First-principles data

PBE run on LiRhPtBi in F-43m, at 9 GPa finished: volume per atom = 15.9 A^3/atom
HSEsol run on Hf1 O2, sheet, isotropic in-plane strain of -1.2% finished: calculated Eg = 6.45 eV
r2SCAN run on Co1 Cu1 in P3m1, (0001) plane strained biaxially by +0.75% finished: net magnetic moment μ = 0.90 μB/atom
SCAN run on Bi2 Pb1 Se4, sheet, uniaxial strain of +3% in the sheet plane, transverse to the shortest primitive vector finished: electron effective mass m* = 0.12 mₑ
PBE+D3 run on Cd1 Mg1 O3 Zn1 in Cm, shear strain of +4.5% between the [010] and [001] directions finished: strain energy = 4.140 meV/atom, σ_shear = 2.198 GPa
PBE run on Ba3 F10 Hf1 in Pmmm, constrained to the Pb3HfF10 lattice finished: calculated smallest valence-to-conduction band gap at the same k-point = 5.099 eV
r2SCAN run on ordered Zr0.5Ti0.5C in Pmmn finished: ΔHf = -0.99 eV per atom
PBE run on ordered Ta0.75Nb0.25Co2 in R3m, (0001) plane strained biaxially by +3% finished: volume per atom = 13.1 A^3/atom